Calculated properties

crystal & symmetry & method & result \\
\hline
CuAl$_2$SiBS$_7$ & P3$_1$ & r²SCAN & strain at the best simple match to GaAs(111) that keeps its symmetry 1.7 % \\
film of BaO (100) [Fm$\bar{3}$m] on BaF$_2$ (111) [Fm$\bar{3}$m] & - & r²SCAN+rVV10 with HSE06 band edges & valence offset (film less substrate) 4.69 eV; conduction offset (film less substrate) -0.922 eV \\
MgHf$_6$B$_8$C$_3$ & P$\bar{3}$m1 & r²SCAN+rVV10 & density 10.46 g/cm³; energy above competing phases 141 meV/atom; cohesive energy 7.26 eV/atom; states at Fermi level 0.08 per eV per atom \\
film of Ir$_2$P (100) [Fm$\bar{3}$m] on MgO (100) [Fm$\bar{3}$m], coincidence cell 2 & - & r²SCAN+rVV10 & shortest distance across 2.36 Å; interface dipole 2.94 eV \\